DFT results

Ru (0001), bare, TiBr4 adsorbed on a full inhibitor layer of (dimethylamino)trimethylsilane (bound by SiMe3(NMe2) → SiC5H14N* + ½ H2; 1.9 per nm²), supercell area 1.57 nm², p_gas = 10 Pa; transition-state theory on r²SCAN+rVV10 (remark: not checked against measurements; it binds more strongly between the inhibitors; the adsorbed precursor is ionized, so this holds only at about one per cell; with estimated vibrations); log10 of the equilibrium fractional coverage by the intact molecule, ignoring reactions (400 °C) -6.5
clean (100) surface of TiN, reaction C2H2N3* + H2 → triazole + H* at a full inhibitor layer of 1,2,4-triazole (bound by triazole → C2H2N3* + ½ H2; 5.6 per nm²), supercell area 1.78 nm², p_gas = 10 Pa; transition-state theory on r²SCAN+rVV10 (remark: this method missed its lab check on layers' densities and losses; a higher saddle may lie on the way; the top comes before the co-reactant splits); Arrhenius activation energy of the reaction from the adsorbed state (250 °C) 1.16 eV; log10 of the prefactor of the reaction from the adsorbed state in s⁻¹ (250 °C) 11.3; log10 of the rate constant of the reaction from the adsorbed state in s⁻¹ (250 °C) 0.1; log10 of the reverse rate constant in s⁻¹ (250 °C) 10.7; log10 of the reaction probability per collision (250 °C) -16.9
amorphous HfO2 with 6.7 OH/nm², HfCl4 adsorbed on a full inhibitor layer of benzotriazole (bound by benzotriazole + OH* → C6H4N3* + H2O; 4.2 per nm²), less one molecule per cell,, 1.19 nm² supercell; r²SCAN+rVV10 (remark: it binds more strongly between the inhibitors; one patch of a glass that a learned potential made); shortest distance from the molecule's Cl to the surface's Hf 2.85 Å; shortest distance from the molecule's Hf to an inhibitor's N 2.29 Å; height of the precursor's Hf above the undisturbed layer's top heavy atom -1.4 Å; net Bader charge of the adsorbed molecule -0.09 e
amorphous SiO2 with 4.1 OH/nm², reaction Mo(CO)6 → Mo(CO)5* + CO at a full inhibitor layer of octylphosphonic acid (bound by OctPO3H2 + OH* → PC8H18O3* + H2O; 4.1 per nm²), less one molecule per cell,, 1.45 nm² supercell; r²SCAN+rVV10 (remark: not checked against measurements; an unconfirmed saddle; one patch of a glass that a learned potential made; the reference layer relaxed to a lower form; the slab has a lower form); transition-state energy (relative to the separated reactants) 1.46 eV; activation barrier (from the adsorbed state) 1.94 eV; shift of the transition-state energy by the inhibitor (inhibited less uninhibited surface, each at its best site) 1.09 eV
W (110), bare, reaction HfCp(NMe2)3 → C11H22HfN3* + H* (by C-H scission; HfCp(NMe2)3 = (cyclopentadienyl)tris(dimethylamido)hafnium) at a full inhibitor layer of butyltrihydroxysilane (bound by Si(nBu)(OH)3 → SiC4H11O3* + ½ H2; 5.4 per nm²), supercell area 1.48 nm², p_gas = 10 Pa; transition-state theory on optB88-vdW//r²SCAN+rVV10 (remark: not checked against measurements; a surface atom is drawn up, over an unknown barrier; from a constrained structure, not a true saddle; its electronic state is in doubt; with estimated vibrations); log10 of the rate constant of the reaction from the adsorbed state in s⁻¹ (250 °C) -84.4
Cu (111), bare, reaction [C6H6N]* + AlCl3 → Cl* + [C6H6N]AlCl2 at a full inhibitor layer of aniline (bound by aniline → C6H6N* + ½ H2; 5.4 per nm²), less one molecule per cell,, 1.48 nm² supercell; r²SCAN+rVV10; Bader charge of the reacting Cu atom at the transition state 0.10 e; Bader charge of the reacting N atom at the transition state -1.22 e; Bader charge of the reacting Al atom at the transition state 2.44 e; Bader charge of the reacting Cl atom at the transition state -0.78 e